Calculated properties

* V_N–H complex near the SiO2/polar Al0.25Ga0.75N interface, in Al0.25Ga0.75N, 1.3 Å from the metal-polar Al0.25Ga0.75N(0001)/SiO2 interface (no. 1): HSE06 (remark: one site in one model; the passivant doesn't stay bonded at the defect; the defect moves or rebonds away from this site; its depth differs with its charge; this method missed its lab check) one third of the trace of the 69Ga hyperfine tensor A, atom with the most spin, charge state +3 3944.5 MHz
* HfO2/GaN(0001) interface with a nearby oxygen vacancy, interface 1 between GaN (Ga face, (0001)) and amorphous HfO2, 0.8 Å into the HfO2, mixed site with 1 Ga and 2 Hf neighbours: HSE06 (remark: one site in one model; this method missed its lab check) one third of the trace of the 69Ga hyperfine tensor A, atom with the most spin, charge state +1 1152.1 MHz
* an O vacancy with added 2 H near the interface of amorphous HfO2 on amorphous InGa3Zn2O8, 0.7 Å into the amorphous InGa3Zn2O8 from interface 1: HSE06 (remark: one site in one model; the passivant doesn't stay bonded at the defect; this method missed its lab check) one third of the trace of the 69Ga hyperfine tensor A, atom with the most spin, charge state +3 1605.5 MHz
* complex of one oxygen vacancy and 2 hydrogen atoms near the interface of SiO2 on the polar surfaces of GaN, amorphous SiO2 on GaN(0001) (Ga face), interface no. 1, 0.7 Å from the interface into the SiO2: HSE06 (remark: one site in one model; this method missed its lab check) one third of the trace of the 69Ga hyperfine tensor A, atom with the most spin, charge state +1 3076.3 MHz
* O_As defect near the interface between Al2O3 and As-terminated In0.5Ga0.5As(001), 9.4 Å into the In0.5Ga0.5As from interface 2, the lower As-terminated (001) face of In0.5Ga0.5As against Al2O3, at a site bonded to 2 Ga + 2 In: HSE06 (remark: one site in one model; this method missed its lab check) one third of the trace of the 69Ga hyperfine tensor A, atom with the most spin, charge state 0 1475.4 MHz
* V_O–2H complex near the a-Al2O3/β-Ga2O3(-201) interface, d_int = 0.7 Å (in a-Al2O3, from interface #2): HSE06 (remark: one site in one model; the passivant doesn't stay bonded at the defect; its depth differs with its charge; this method missed its lab check) one third of the trace of the 69Ga hyperfine tensor A, atom with the most spin, charge state +3 1293.4 MHz
* V_N + F near the Al2O3/Al0.25Ga0.75N(0001) interface, depth 4.0 Å in the Al0.25Ga0.75N, Ga-polar (0001) face against Al2O3, interface 1: HSE06 (remark: one site in one model; this method missed its lab check) one third of the trace of the 69Ga hyperfine tensor A, atom with the most spin, charge state +1 868.6 MHz